Simulation summary

When EuMgAl3 [I-4m2] is calculated with SevenNet-0 (machine-learned potential), the bulk modulus is 47 GPa. We ran DFT-PBEsol on Ti$_{7}$Te [Fm$\bar{3}$m, #225] and found that its bulk modulus is 122 GPa.